Relaxed structures from a DFT study of an O vacancy near the interface of orthorhombic HfO2(100) on amorphous SiO2

They can include metastable forms and reference structures, such as a clean host or a free molecule. Learned potentials proposed many of the starting structures, and made any amorphous part.

A periodic cell (Hf50O173Si37, charge +1, net moment 1 μB), relaxed in r2SCAN:
260
Lattice="11.2608 0 0 0.0512 11.2991 0 0 0 25.829" pbc="T T T"
O 9.624 8.003 0.009
O 11.148 10.255 0.024
O 6.691 1.102 0.139
O 2.848 6.038 0.19
O 4.918 7.663 0.213
O 9.255 1.928 0.304
O 0.306 6.773 0.34
O 7.219 8.856 0.279
O 4.847 4.163 0.445
O 2.437 10.937 0.384
Hf 2.406 1.863 0.932
Hf 9.06 4.13 0.949
Hf 1.063 4.959 0.919
Hf 3.538 9.313 1.069
Hf 11.244 8.603 1.169
Hf 6.798 10.711 1.241
Hf 4.605 5.905 1.285
Hf 10.424 0.638 1.423
Hf 5.875 2.806 1.359
Hf 8.191 7.405 1.417
O 8.751 10.716 1.747
O 4.22 1.608 1.786
O 10.853 3.702 1.84
O 6.526 6.229 1.931
O 1.845 8.434 1.89
O 0.948 1.117 2.449
O 7.67 3.342 2.428
O 2.018 3.424 2.424
O 5.327 10.07 2.401
O 8.848 5.607 2.584
O 4.162 7.897 2.638
O 9.9 7.921 2.554
O 6.468 1.032 2.718
O 3.259 5.591 2.706
O 11.003 10.214 2.658
O 0.733 6.106 2.955
O 7.489 8.638 3.019
O 3.02 10.683 3.022
O 9.764 1.627 3.12
O 5.3 3.98 3.068
Hf 4.597 0.526 3.593
Hf 0.264 2.858 3.603
Hf 7.027 5.107 3.649
Hf 2.414 7.326 3.588
Hf 9.246 9.695 3.689
Hf 7.917 1.822 4.011
Hf 3.418 4.056 4.014
Hf 10.28 6.284 3.999
Hf 5.635 8.575 3.96
Hf 1.262 10.86 3.965
O 3.468 1.965 4.459
O 10.283 4.228 4.519
O 1.238 8.762 4.492
O 8.06 11.067 4.527
O 5.833 6.506 4.604
O 0.503 1.305 5.018
O 9.532 8.103 5.042
O 5.044 10.324 5.014
O 7.263 3.57 5.064
O 2.73 5.829 5.139
O 1.659 3.556 5.218
O 8.421 5.827 5.218
O 3.89 8.071 5.205
O 10.673 10.356 5.237
O 6.138 1.308 5.3
O 4.643 4.265 5.736
O 0.158 6.52 5.727
O 6.901 8.798 5.698
O 2.442 11.048 5.721
O 9.115 2.032 5.765
Hf 4.46 6.343 6.233
Hf 0.096 8.619 6.244
Hf 2.285 1.805 6.268
Hf 9.042 4.077 6.275
Hf 6.819 10.871 6.268
Hf 8.159 7.463 6.536
Hf 10.318 0.632 6.592
Hf 3.637 9.655 6.593
Hf 5.825 2.876 6.655
Hf 1.325 5.12 6.666
O 1.929 8.504 7.118
O 8.639 10.768 7.147
O 4.1 1.737 7.186
O 10.846 4.002 7.19
O 0.823 1.135 7.586
O 9.889 7.919 7.615
O 5.392 10.2 7.642
O 7.61 3.421 7.722
O 3.123 5.626 7.69
O 8.576 5.738 7.81
O 4.299 7.904 7.778
O 10.999 10.17 7.793
O 6.495 1.151 7.939
O 1.954 3.374 7.91
O 7.502 8.497 8.294
O 9.733 1.715 8.421
O 5.231 3.943 8.415
O 0.749 6.238 8.356
O 3.064 10.759 8.364
Hf 4.722 0.633 8.946
Hf 0.168 2.861 8.941
Hf 2.501 7.399 8.855
Hf 9.189 9.695 8.855
Hf 6.919 5.121 8.979
Hf 1.215 10.784 9.134
Hf 10.139 6.377 9.161
Hf 7.904 1.885 9.335
Hf 3.392 4.013 9.33
Hf 5.69 8.667 9.251
O 5.681 6.553 9.587
O 1.204 8.725 9.629
O 10.23 4.311 9.798
O 8.2 11.186 9.908
O 3.497 1.943 9.961
O 0.604 1.211 10.106
O 2.706 5.805 10.233
O 9.553 8.118 10.194
O 5.12 10.414 10.236
O 10.652 10.327 10.331
O 7.267 3.673 10.41
O 8.375 5.924 10.4
O 3.874 8.146 10.456
O 6.139 1.434 10.593
O 1.577 3.526 10.597
O 6.967 8.896 10.919
O 4.638 4.283 11.019
O 11.236 6.521 10.991
O 9.103 2.174 11.149
O 2.243 10.807 11.095
Hf 4.43 6.37 11.4
Hf 0.129 8.617 11.408
Hf 2.163 1.543 11.498
Hf 9.011 4.24 11.506
Hf 6.707 10.905 11.638
Hf 9.978 0.395 11.671
Hf 1.229 5.257 11.834
Hf 8.21 7.527 11.821
Hf 5.879 3.02 12.107
O 6.35 6.336 12.102
O 1.834 8.178 12.238
Hf 3.348 9.466 12.265
O 10.818 3.969 12.496
O 8.45 11 12.536
O 0.294 1.466 12.615
O 3.025 5.775 12.802
O 3.489 0.996 12.913
O 9.874 8.147 12.853
O 10.989 10.267 12.905
O 8.752 5.779 12.971
O 5.175 10.335 13.049
O 6.1 1.24 13.106
O 4.596 7.723 13.101
O 1.902 3.269 13.233
O 7.451 3.776 13.201
Si 0.291 2.862 13.41
Si 6.073 7.198 13.525
O 7.266 8.238 13.509
O 4.537 3.404 13.567
O 0.812 5.84 13.749
Si 4.793 0.491 13.754
Si 10.329 9.238 13.996
Si 7.788 5.128 14.131
O 2.713 9.844 14.119
Si 2.296 6.102 14.295
Si 3.159 3.486 14.369
O 6.439 5.976 14.569
O 0.341 8.667 14.794
O 11.007 2.688 14.869
O 2.589 7.423 15.147
Si 1.91 8.899 15.142
O 9.202 9.588 15.1
O 2.888 4.864 15.156
O 4.753 0.66 15.376
O 2.835 2.314 15.441
O 8.667 4.968 15.467
O 0.394 0.288 15.954
Si 11.03 1.751 16.191
Si 4.083 1.812 16.342
O 9.495 7.338 16.404
O 5.011 3.155 16.493
O 9.474 1.543 16.58
Si 9.207 8.929 16.602
Si 9.388 5.756 16.701
O 1.844 9.509 16.656
O 10.781 4.991 17.022
Si 0.609 10.445 17.122
O 7.457 3.089 17.235
O 0.55 2.607 17.316
O 7.785 9.144 17.403
O 10.462 9.641 17.365
Si 6.005 3.597 17.696
O 3.666 1.379 17.85
Si 8.635 2.169 17.81
Si 11.033 3.794 18.104
O 6.071 5.17 18.104
O 8.613 5.57 18.089
O 0.962 11.251 18.482
O 7.958 0.972 18.645
O 9.669 3.089 18.665
Si 7.061 8.911 18.868
O 5.54 2.768 19.001
Si 7.31 5.809 18.977
O 5.444 9.056 19.15
Si 4.244 1.856 19.31
O 0.643 4.311 19.333
O 7.29 7.378 19.276
O 1.229 6.896 19.674
O 9.989 0 19.934
Si 8.406 0.104 19.928
O 7.776 9.944 19.889
Si 0.324 10.936 19.934
O 4.727 0.557 20.116
O 0.493 9.357 20.117
O 3.276 2.667 20.349
O 7.45 5.061 20.395
Si 1.134 5.428 20.357
O 3.051 8.727 20.363
Si 1.522 8.224 20.561
Si 4.66 8.782 20.567
O 2.61 5.108 20.9
O 0.963 0.481 21.11
O 7.996 0.907 21.246
O 5.064 4.371 21.155
O 5.152 7.427 21.317
Si 3.555 3.914 21.385
Si 4.684 0.182 21.694
Si 6.559 4.624 21.666
O 0.165 5.504 21.659
O 5.036 9.907 21.678
O 1.099 7.91 22.101
O 3.255 0.464 22.334
O 7.194 3.269 22.251
Si 7.234 1.674 22.405
Si 1.683 0.686 22.522
O 5.751 1.051 22.541
O 6.464 5.77 22.814
Si 0.441 6.604 22.82
Si 5.433 7.022 22.862
O 3.383 3.683 22.991
O 1.39 2.159 23.131
O 4.055 6.698 23.638
O 1.234 10.905 23.639
O 10.337 6.778 23.666
O 6.152 8.22 23.719
O 8.091 1.424 23.764
O 1.581 6.184 23.878
Si 2.521 2.866 24.093
Si 2.793 6.958 24.649
O 3.321 1.761 24.943
Si 7.892 1.944 25.25
Si 10.117 6.451 25.249
O 2.615 8.488 25.152
Si 5.857 8.691 25.215
Si 1.139 11.091 25.221
O 1.873 3.595 25.458
O 10.607 4.792 25.491
O 7.398 3.442 25.619
O 5.184 10.117 25.605
O 0.584 1.261 25.752
O 8.573 5.909 25.817

A periodic cell (Hf50O173Si37, charge +2), relaxed in r2SCAN:
260
Lattice="11.2608 0 0 0.0512 11.2991 0 0 0 25.829" pbc="T T T"
O 8.551 5.925 0.005
O 9.603 8.021 0.004
O 11.134 10.282 0.013
O 6.683 1.118 0.141
O 2.831 6.06 0.211
O 4.918 7.675 0.199
O 9.245 1.945 0.311
O 0.278 6.782 0.34
O 7.211 8.866 0.285
O 2.429 10.954 0.373
O 4.851 4.183 0.474
Hf 2.41 1.878 0.919
Hf 9.05 4.139 0.949
Hf 1.039 4.962 0.883
Hf 3.534 9.328 1.039
Hf 11.23 8.623 1.146
Hf 6.797 10.723 1.233
Hf 4.6 5.936 1.278
Hf 10.425 0.658 1.414
Hf 5.878 2.815 1.37
Hf 8.187 7.423 1.429
O 8.752 10.728 1.746
O 4.218 1.621 1.795
O 10.846 3.716 1.841
O 1.833 8.455 1.873
O 6.49 6.284 2.017
O 0.947 1.137 2.449
O 2.02 3.447 2.419
O 7.67 3.365 2.449
O 5.336 10.085 2.407
O 9.901 7.936 2.547
O 8.833 5.621 2.592
O 4.165 7.92 2.615
O 11.008 10.23 2.646
O 6.473 1.045 2.72
O 3.312 5.614 2.749
O 0.74 6.109 2.941
O 7.495 8.658 3.031
O 3.02 10.692 3.02
O 9.761 1.637 3.125
O 5.311 3.961 3.107
Hf 2.399 7.355 3.541
Hf 4.598 0.531 3.586
Hf 0.261 2.868 3.599
Hf 7.021 5.116 3.668
Hf 9.251 9.726 3.672
Hf 7.916 1.835 4.014
Hf 3.411 4.037 4.002
Hf 10.29 6.286 3.982
Hf 5.635 8.586 3.955
Hf 1.262 10.877 3.955
O 3.46 1.96 4.467
O 10.281 4.234 4.53
O 1.23 8.771 4.482
O 8.068 11.09 4.53
O 5.884 6.515 4.776
O 0.502 1.316 5.021
O 9.558 8.127 5.026
O 5.049 10.321 5.012
O 7.247 3.586 5.097
O 2.664 5.849 5.134
O 3.855 8.086 5.15
O 1.653 3.56 5.227
O 8.439 5.845 5.221
O 10.68 10.368 5.23
O 6.129 1.312 5.301
O 4.625 4.282 5.74
O 0.135 6.528 5.729
O 6.924 8.826 5.685
O 2.439 11.049 5.723
O 9.111 2.047 5.774
Hf 4.312 6.344 6.172
Hf 0.115 8.63 6.234
Hf 2.276 1.808 6.271
Hf 9.019 4.08 6.277
Hf 6.825 10.878 6.268
Hf 8.22 7.518 6.487
Hf 10.318 0.631 6.588
Hf 3.638 9.659 6.583
Hf 5.814 2.865 6.661
Hf 1.27 5.116 6.676
O 1.948 8.484 7.105
O 8.646 10.766 7.139
O 4.092 1.764 7.208
O 10.795 4.045 7.231
O 0.818 1.132 7.592
O 9.904 7.903 7.603
O 5.388 10.202 7.638
O 3.077 5.617 7.683
O 4.33 7.87 7.723
O 7.609 3.416 7.76
O 8.387 5.802 7.791
O 11.004 10.163 7.787
O 6.484 1.157 7.941
O 1.921 3.373 7.915
O 7.501 8.51 8.251
O 9.735 1.694 8.426
O 5.233 4.037 8.359
O 0.731 6.244 8.368
O 3.062 10.748 8.356
Hf 2.502 7.395 8.85
Hf 9.189 9.684 8.85
Hf 4.723 0.615 8.957
Hf 0.159 2.845 8.962
Hf 6.929 5.046 9.095
Hf 1.214 10.78 9.137
Hf 10.118 6.35 9.162
Hf 5.704 8.664 9.236
Hf 3.383 4.002 9.317
Hf 7.919 1.845 9.351
O 5.719 6.551 9.523
O 1.208 8.723 9.616
O 10.206 4.292 9.801
O 8.174 11.155 9.882
O 3.502 1.946 9.953
O 0.6 1.2 10.123
O 2.713 5.787 10.22
O 9.549 8.094 10.176
O 5.114 10.393 10.242
O 10.648 10.313 10.331
O 8.392 5.887 10.435
O 3.886 8.12 10.411
O 7.286 3.618 10.47
O 6.135 1.407 10.6
O 1.581 3.518 10.598
O 6.975 8.875 10.898
O 4.68 4.278 10.978
O 11.231 6.5 10.974
O 2.256 10.805 11.089
O 9.133 2.143 11.16
Hf 4.434 6.357 11.38
Hf 0.134 8.596 11.4
Hf 2.179 1.535 11.506
Hf 9.032 4.21 11.554
Hf 6.713 10.879 11.643
Hf 10.019 0.376 11.696
Hf 1.24 5.253 11.835
Hf 8.218 7.512 11.825
Hf 5.884 2.994 12.135
O 6.353 6.325 12.079
O 1.85 8.151 12.201
Hf 3.358 9.454 12.257
O 10.842 3.953 12.506
O 8.468 10.969 12.512
O 0.327 1.451 12.637
O 3.047 5.761 12.789
O 9.883 8.129 12.845
O 3.52 1 12.902
O 11.012 10.237 12.909
O 8.752 5.767 12.989
O 5.181 10.32 13.05
O 6.125 1.218 13.122
O 4.601 7.72 13.065
O 1.922 3.268 13.236
O 7.46 3.76 13.218
Si 0.317 2.85 13.43
Si 6.071 7.187 13.507
O 7.263 8.23 13.492
O 4.546 3.408 13.564
O 0.835 5.841 13.74
Si 4.808 0.475 13.763
Si 10.345 9.21 14.001
O 2.707 9.837 14.092
Si 7.784 5.119 14.15
Si 2.321 6.099 14.288
Si 3.173 3.482 14.38
O 6.425 5.968 14.553
O 0.358 8.629 14.785
O 11.019 2.683 14.881
O 2.625 7.424 15.125
Si 1.922 8.89 15.134
O 9.216 9.567 15.096
O 2.905 4.864 15.156
O 4.755 0.647 15.38
O 2.846 2.305 15.44
O 8.654 4.965 15.486
O 0.401 0.28 15.957
Si 11.034 1.741 16.205
Si 4.09 1.803 16.35
O 9.501 7.327 16.405
O 5.016 3.148 16.491
O 9.477 1.533 16.583
Si 9.215 8.918 16.608
O 1.859 9.505 16.64
Si 9.392 5.749 16.717
O 10.783 4.975 17.021
Si 0.622 10.434 17.122
O 7.46 3.082 17.228
O 0.554 2.595 17.33
O 7.796 9.14 17.407
O 10.479 9.626 17.36
Si 6.011 3.593 17.697
Si 8.633 2.16 17.811
O 3.669 1.371 17.854
Si 11.031 3.784 18.113
O 6.082 5.165 18.105
O 8.625 5.568 18.107
O 0.982 11.228 18.483
O 7.949 0.967 18.645
O 9.666 3.079 18.668
Si 7.065 8.91 18.874
O 5.543 2.764 19
Si 7.315 5.807 18.985
O 5.447 9.058 19.153
Si 4.248 1.854 19.314
O 0.635 4.307 19.343
O 7.288 7.376 19.279
O 1.21 6.897 19.682
O 9.995 0.011 19.912
Si 8.409 0.104 19.927
O 7.783 9.942 19.893
Si 0.326 10.935 19.933
O 4.732 0.558 20.123
O 0.483 9.36 20.147
O 3.277 2.67 20.347
O 7.455 5.063 20.406
Si 1.123 5.428 20.362
O 3.046 8.722 20.352
Si 1.518 8.222 20.567
Si 4.653 8.778 20.562
O 2.602 5.112 20.902
O 0.967 0.495 21.099
O 5.062 4.385 21.141
O 8.009 0.907 21.249
O 5.141 7.422 21.317
Si 3.556 3.922 21.374
Si 4.686 0.177 21.698
Si 6.554 4.625 21.667
O 0.159 5.499 21.67
O 5.021 9.899 21.681
O 1.115 7.899 22.113
O 3.258 0.472 22.34
O 7.176 3.265 22.254
Si 7.235 1.67 22.402
Si 1.685 0.695 22.509
O 5.761 1.03 22.55
O 6.452 5.766 22.822
Si 0.435 6.602 22.825
Si 5.424 7.02 22.859
O 3.396 3.693 22.985
O 1.396 2.166 23.128
O 4.046 6.702 23.646
O 1.227 10.919 23.63
O 10.326 6.79 23.664
O 6.151 8.222 23.712
O 8.093 1.435 23.768
O 1.563 6.179 23.902
Si 2.529 2.876 24.078
Si 2.782 6.962 24.648
O 3.332 1.781 24.945
O 2.607 8.495 25.15
Si 7.884 1.957 25.247
Si 10.091 6.466 25.242
Si 5.859 8.702 25.202
Si 1.13 11.113 25.208
O 1.873 3.607 25.444
O 10.579 4.8 25.48
O 7.388 3.455 25.632
O 5.183 10.128 25.599
O 0.583 1.282 25.75

A periodic cell (Hf50O173Si37), relaxed in r2SCAN:
260
Lattice="11.2608 0 0 0.0512 11.2991 0 0 0 25.829" pbc="T T T"
O 9.64 7.989 0.009
O 11.16 10.234 0.029
O 6.699 1.09 0.138
O 2.866 6.023 0.177
O 4.928 7.651 0.225
O 9.267 1.914 0.299
O 0.333 6.77 0.33
O 7.231 8.85 0.274
O 4.858 4.154 0.426
O 2.447 10.925 0.388
Hf 2.403 1.851 0.945
Hf 9.072 4.123 0.951
Hf 1.083 4.962 0.953
Hf 3.544 9.305 1.097
Hf 11.257 8.587 1.184
Hf 6.804 10.7 1.25
Hf 4.616 5.885 1.294
Hf 10.426 0.621 1.431
Hf 5.877 2.801 1.357
Hf 8.198 7.393 1.41
O 8.755 10.708 1.744
O 4.224 1.602 1.781
O 10.863 3.688 1.838
O 6.547 6.205 1.9
O 1.857 8.421 1.897
O 0.952 1.098 2.446
O 7.674 3.326 2.419
O 2.019 3.405 2.43
O 5.324 10.055 2.399
O 8.861 5.593 2.572
O 9.9 7.908 2.55
O 6.467 1.02 2.717
O 3.228 5.573 2.675
O 4.161 7.88 2.658
O 11.002 10.198 2.667
O 0.728 6.103 2.95
O 5.296 3.996 3.044
O 7.488 8.627 3.008
O 3.023 10.675 3.017
O 9.768 1.618 3.116
Hf 4.6 0.521 3.6
Hf 0.266 2.846 3.609
Hf 7.042 5.1 3.646
Hf 2.424 7.299 3.624
Hf 9.246 9.668 3.706
Hf 7.921 1.811 4.012
Hf 3.42 4.064 4.021
Hf 10.273 6.282 4.011
Hf 5.639 8.564 3.97
Hf 1.266 10.843 3.972
O 3.476 1.963 4.453
O 10.293 4.218 4.513
O 5.835 6.497 4.547
O 1.251 8.754 4.499
O 8.06 11.054 4.523
O 0.506 1.289 5.013
O 7.274 3.558 5.048
O 9.531 8.081 5.037
O 5.041 10.323 5.011
O 2.745 5.809 5.127
O 1.665 3.541 5.215
O 8.435 5.81 5.2
O 3.931 8.044 5.245
O 10.672 10.343 5.242
O 6.144 1.307 5.298
O 4.647 4.254 5.729
O 0.174 6.509 5.722
O 6.899 8.796 5.699
O 2.452 11.043 5.716
O 9.121 2.021 5.757
Hf 2.296 1.796 6.266
Hf 9.053 4.078 6.277
Hf 4.584 6.323 6.292
Hf 0.071 8.601 6.25
Hf 6.818 10.87 6.269
Hf 10.32 0.63 6.594
Hf 8.074 7.406 6.577
Hf 3.635 9.637 6.595
Hf 5.841 2.893 6.654
Hf 1.359 5.116 6.654
O 1.914 8.508 7.122
O 4.109 1.732 7.176
O 10.875 3.973 7.167
O 8.638 10.777 7.151
O 0.829 1.128 7.578
O 9.871 7.917 7.622
O 5.392 10.193 7.635
O 7.625 3.406 7.715
O 3.151 5.624 7.69
O 8.674 5.69 7.81
O 4.274 7.92 7.819
O 11 10.166 7.793
O 6.501 1.144 7.936
O 1.972 3.37 7.908
O 0.761 6.229 8.345
O 7.507 8.507 8.323
O 9.739 1.716 8.42
O 5.233 3.91 8.434
O 3.067 10.763 8.363
Hf 4.724 0.635 8.933
Hf 0.172 2.867 8.927
Hf 6.897 5.182 8.878
Hf 2.496 7.394 8.855
Hf 9.194 9.698 8.85
Hf 1.219 10.782 9.128
Hf 10.149 6.393 9.156
Hf 7.897 1.908 9.328
Hf 3.399 4.015 9.331
Hf 5.684 8.655 9.252
O 5.659 6.552 9.63
O 1.206 8.724 9.636
O 10.253 4.32 9.798
O 8.219 11.196 9.926
O 3.5 1.938 9.963
O 0.618 1.213 10.091
O 2.705 5.808 10.238
O 9.555 8.133 10.207
O 5.128 10.416 10.223
O 10.661 10.335 10.327
O 7.262 3.688 10.391
O 8.37 5.945 10.372
O 3.865 8.155 10.494
O 6.141 1.438 10.583
O 1.582 3.526 10.596
O 6.957 8.898 10.938
O 4.619 4.279 11.036
O 11.245 6.533 10.995
O 9.105 2.186 11.134
O 2.246 10.805 11.096
Hf 4.431 6.372 11.412
Hf 0.126 8.628 11.409
Hf 2.161 1.544 11.488
Hf 8.996 4.255 11.468
Hf 6.706 10.909 11.628
Hf 9.954 0.401 11.652
Hf 1.22 5.254 11.827
Hf 8.207 7.528 11.814
Hf 5.887 3.031 12.079
O 6.352 6.33 12.118
O 1.819 8.194 12.267
Hf 3.344 9.466 12.265
O 10.807 3.974 12.487
O 8.44 11.014 12.549
O 0.281 1.468 12.598
O 3.007 5.78 12.805
O 3.473 0.995 12.92
O 9.87 8.151 12.858
O 10.977 10.279 12.902
O 8.755 5.78 12.957
O 5.171 10.339 13.045
O 6.091 1.248 13.091
O 4.598 7.713 13.129
O 1.895 3.266 13.228
O 7.453 3.775 13.197
Si 0.279 2.864 13.39
Si 6.08 7.193 13.537
O 7.273 8.232 13.522
O 4.539 3.402 13.565
Si 4.789 0.498 13.742
O 0.796 5.834 13.753
Si 10.321 9.251 13.989
Si 7.797 5.124 14.116
O 2.721 9.842 14.137
Si 2.279 6.1 14.294
Si 3.158 3.487 14.355
O 6.455 5.971 14.582
O 0.328 8.69 14.805
O 11.005 2.688 14.856
Si 1.902 8.901 15.144
O 9.194 9.601 15.098
O 2.881 4.861 15.152
O 2.562 7.416 15.16
O 4.759 0.666 15.371
O 2.837 2.321 15.44
O 8.687 4.965 15.452
O 0.394 0.292 15.952
Si 11.036 1.759 16.178
Si 4.086 1.815 16.332
O 9.493 7.345 16.401
O 5.019 3.154 16.495
O 9.482 1.552 16.581
Si 9.202 8.936 16.593
Si 9.392 5.76 16.687
O 1.834 9.508 16.666
O 10.788 5.006 17.025
Si 0.6 10.45 17.12
O 7.466 3.091 17.246
O 0.557 2.618 17.303
O 7.779 9.145 17.395
O 10.449 9.652 17.368
Si 6.009 3.594 17.697
O 3.671 1.383 17.846
Si 8.649 2.175 17.813
Si 11.046 3.803 18.096
O 6.069 5.168 18.106
O 8.61 5.57 18.073
O 0.946 11.267 18.478
O 7.982 0.973 18.65
O 9.684 3.097 18.666
Si 7.064 8.909 18.862
O 5.546 2.765 19.004
Si 7.314 5.808 18.968
O 5.449 9.057 19.152
Si 4.248 1.855 19.308
O 0.663 4.315 19.324
O 7.293 7.377 19.27
O 1.258 6.895 19.671
Si 8.412 0.099 19.934
O 7.784 9.939 19.881
Si 0.332 10.936 19.936
O 10.046 11.288 19.967
O 4.728 0.554 20.113
O 0.513 9.356 20.095
O 3.284 2.665 20.353
O 7.456 5.06 20.387
Si 1.153 5.428 20.353
O 3.066 8.732 20.378
Si 1.536 8.226 20.56
Si 4.675 8.785 20.575
O 2.625 5.102 20.903
O 0.975 0.474 21.113
O 7.983 0.894 21.248
O 5.074 4.362 21.168
O 5.171 7.431 21.32
Si 3.564 3.907 21.397
O 0.176 5.507 21.649
Si 4.689 0.186 21.694
Si 6.573 4.623 21.665
O 5.06 9.914 21.678
O 1.091 7.917 22.092
O 7.217 3.27 22.242
O 3.258 0.451 22.333
Si 7.237 1.675 22.41
Si 1.688 0.68 22.532
O 5.745 1.071 22.538
O 6.484 5.772 22.808
Si 0.452 6.603 22.818
Si 5.447 7.021 22.868
O 3.386 3.675 22.999
O 1.395 2.155 23.132
O 4.07 6.689 23.633
O 1.239 10.897 23.643
O 10.35 6.765 23.664
O 6.159 8.218 23.726
O 8.093 1.416 23.764
O 1.604 6.186 23.859
Si 2.521 2.859 24.108
Si 2.809 6.953 24.65
O 3.319 1.745 24.943
O 2.633 8.482 25.148
Si 5.859 8.683 25.227
Si 1.148 11.075 25.23
Si 7.901 1.933 25.255
Si 10.137 6.44 25.253
O 1.88 3.586 25.471
O 10.629 4.787 25.502
O 7.409 3.433 25.613
O 5.189 10.11 25.61
O 0.588 1.245 25.751
O 8.589 5.897 25.804
